Computed values

Compound, Case, Functional, Remark, Result
H/Si(100)-(2×1) (1 H per dimer atom) + HF (1.7 nm⁻²), "recoil ejection of SiF2 from the surface, COM kick to SiF2 along the outward normal, 2 Si-Si bonds to slab, group's Si at depth 1.38 Å from topmost atom, A_cell = 1.18 nm², T = 0 K", HSE06 on r2SCAN geometries, the same calculation in r2SCAN missed its lab check on differences between elements' cohesive energies, frozen-geometry removal energy E_rem of neutral SiF2 3.57 eV
amorphous 5:1:6 indium-gallium-zinc oxide, "O atom (bonded to 2 In, 1 Ga and 1 Zn; 3.22 Å from the defect) at interstitial H (charge -1; as H on metal; nearest metals In at 1.9 Å, Zn at 1.9 Å, Zn at 3.0 Å, In at 3.1 Å and In at 3.3 Å)", r2SCAN, "not checked against measurements; a learned potential made the glass; usually not the lowest form at this charge; without the cell's charged background, about 0.2 eV higher per unit of positive charge; with the core hole its sign may differ", "O 1s binding energy shift without final-state effects, relative to the O average in the defect-free film 0.21 eV; O 1s binding energy shift in the initial-state approximation, relative to the same atom without the defect -0.04 eV"
amorphous 2:2:1 indium-gallium-zinc oxide, "O atom (neighbours Ga at 1.85 Å (which has 4 O), In at 2.09 Å (6 O), In at 2.11 Å (6 O)), no defects, quench #4, broadening = 1 eV, energy calibrated to expt. ZnO peak", r2SCAN with half a core hole, not checked against measurements; a learned potential made the glass, "O K-edge XANES peak height (absolute cross section, peak 1 of 5) 1.06 Mb; σ_peak (O K-edge, 2nd of 5 peaks) 1.00 Mb; O K-edge absorption cross section at the 3rd of 5 peaks 1.08 Mb; σ_abs at the 4th of 5 O K-edge maxima 0.50 Mb; σ_abs at the 5th of 5 O K-edge maxima 0.42 Mb"
H atom adsorbed on the clean Re(0001) surface, adsorbate loading of 0.95 per nm², r2SCAN+rVV10, -, "total Bader charge summed over the adsorbate atoms, net of nuclear charge -0.39 e; Δφ upon adsorption -0.02 eV; modulus of the adsorbate's Hirshfeld-projected spin magnetic moment 0.00 μB"
isolated neutral Cl–Nb diatomic system, "lowest electronic state found, positive when Nb carries the partial positive charge", scalar-relativistic r2SCAN, -, dipole moment μ at an interatomic distance of 1.2 Å -0.16 D; dipole moment μ at an interatomic distance of 1.3 Å -0.18 D; dipole moment μ at an interatomic distance of 1.4 Å 0.27 D; dipole moment μ at an interatomic distance of 1.5 Å 0.50 D; dipole moment μ at an interatomic distance of 1.6 Å 0.64 D; dipole moment μ at an interatomic distance of 1.8 Å 1.07 D
amorphous InGaZnO4 (cooled at 270 K/ps), "O atom (bonded to 2 In, 1 Ga and 1 Zn; to 1 In, 1 Ga and 1 Zn without the defect; 3.80 Å from the defect) at interstitial H (charge -1; as H on metal; nearest metals Zn at 1.6 Å, Zn at 1.8 Å, In at 2.7 Å, Zn at 3.2 Å and Zn at 3.6 Å)", r2SCAN, such values missed their lab check; a learned potential made the glass; the structure isn't a minimum in HSE06; usually not the lowest form at this charge, ¹⁷O quadrupolar coupling constant C_Q 3.23 MHz; EFG asymmetry parameter η 0.21
m-hafnium dioxide, "N–N complex (N_i–N_i), charge +2, at a 3-fold site of O, C1 symmetry, atom: one of the defect's two N, with 1 N, 1 O and 2 Hf as neighbours", r2SCAN, -, "highest local vibrational mode (LVM) frequency with only this atom allowed to move 1266 cm⁻¹; second-highest vibrational wavenumber from the single-atom partial Hessian (all other atoms frozen) 923 cm⁻¹; ν̃_E (softest axis, all other atoms fixed) 497 cm⁻¹"
clean amorphous Al2O3 surface, "reaction Al* + BF3(g) → [1 B in Al's place]* + AlF3(g) at a top Al atom (originally bonded to 3 O), 1.11 nm² supercell", HSE06-D3(BJ)//r2SCAN+rVV10, not checked against measurements; one patch of a glass that a learned potential made, conversion-step reaction energy (negative = exothermic) -0.07 eV